DFT results

r2SCAN+rVV10 gives LiNd5Se8 in I-4 (remark: 4f levels left out) an E above hull of 6 meV atom⁻¹ and a mass per unit volume of 6.48 g/cm³.
r2SCAN meta-GGA gives Ni6Cu3Zn in #8 a dNN(Cu–Cu) of 2.40 angstrom, a NN Ni–Cu separation of 2.41 angstrom, a dNN(Ni–Ni) of 2.43 angstrom and a NN Cu–Zn separation of 2.44 angstrom.